Computed values

Compound & System & Functional & O-Ir-O angle [degrees] \\
\hline
gaseous Ir(hfac)(C2H4)⁻ & doublet, anion of: (ethylene)(hexafluoroacetylacetonato)iridium & ωB97X-D3(BJ) & 87 \\